compound; space group; case; functional; electron effective mass m* [m_e]; experiment
4H-ZnS; -; -; GGA-PBEsol; 0.17; ZnS (phase not stated): electron mass 0.28 m_e (300 K)
cubic K₂SiF₆; Fm3̄m; -; GGA-PBEsol; 0.56; -
hexagonal Na3P; P63/mmc; -; GGA-PBE; 0.08; -
BN; P-6m2; -4.5% biaxial strain in the (0001) plane, other dimensions held; DFT-LDA; 0.84; -
rhombohedral ZnGeN₂; R3̄m; -; mBJ; 0.37; -
MgCd2Te3; I-4m2; -; GGA-PBEsol; 0.10; -
hexagonal H₂CdO₂; -; -0.8% (0001) biaxial strain; DFT-LDA; 0.31; -
β-cristobalite SiO₂; I4̄2d; -1% (001) biaxial strain; rSCAN; 0.54; SiO2 (amorphous): electron mass 0.5 m_e (film, tunnelling effective mass, thermally grown thin oxide, Fowler-Nordheim tunnelling)